[r2SCAN] 8H-SiC, P63mc configuration 1 prior to optimization: calculated band gap = 2.14 eV [observed: band gap = 2.86 eV (8H, indirect, exciton gap)]
[HSE06] monoclinic MnCl2 in C2/m, -3.6% biaxial strain parallel to (001): calculated band gap = 4.70 eV